Simulation summary

orthorhombic TiTaNiAl₉ (Fmm2, No. 42) | PET-OMat-S (machine-learned potential) (remark: without LO-TO splitting) | highest zone-center phonon: 376 cm⁻¹
double perovskite Ba₂CdWO₆ | DFT (PBE) | calculated band gap: 3.20 eV
SrPt2 (Fd-3m), on the lattice of BaPt2 | r2SCAN meta-GGA | bulk modulus: 88 GPa
tetragonal PbSrTi₂O₆ (P4mm, No. 99) | DFT (PBEsol) | calculated smallest direct gap: 2.382 eV